DFT results

compound & space group & method & remark & top zone-centre optical mode [1/cm] \\
\hline
ordered Hg0.25Zn0.75S0.5Se0.5 & Pmm2 & DFT (PBEsol) & without LO-TO splitting & 302 \\